Computed values

1. cubic osmium monosilicide (OsSi) in Pm-3m, #221, isolated [100] nanowire with a diameter of 1.52 nm, made, 42-atom Os21Si21 repeat unit: PBEsol on rescaled r2SCAN geometries (remark: not checked against measurements) energy ΔE above the bulk crystalline phase (T = 0 K) 0.577 eV atom⁻¹, surface excess energy based on nominal area at 0 K 2.77 J m-2
2. the reaction MoBr2* → MoBr* + Br* on Mo(110) precovered with 6.2 Br per nm², 1.12 nm² cell: optB88-vdW//rev-vdW-DF2 (remark: this method puts whole depositions too far uphill; an adsorbed state may be short-lived) reaction energy E_rxn, non-interacting separate adsorbates -0.88 eV
3. the reaction HCl* → Cl* + H* on Si/Ti-terminated Ti5Si3(0001): rev-vdW-DF2 (remark: this method missed its lab check; the program warned about an electronic state; the saddle is mainly another motion than the bond's breaking) Ea from the adsorbed reactant 0.01 eV, apparent activation barrier, referenced to the gas-phase reactant -0.47 eV
4. aqueous GeH2(SiH3)-SiH3 + HF2⁻ reaction (Ge–Si cleavage, SiGe cluster model), 2 extra explicit H2O, [etchant] = 1 M, direct route, no adduct: r2SCAN-D4/SMD//B3LYP-D4 (remark: this method missed its lab check; the change with temperature is unreliable; ωB97M-V's barriers for Ge and SiGe are far above those from measured etch rates) lg(k/s⁻¹) per bond from Eyring theory at 80 °C and c(etchant) = 1 mol/L -11.1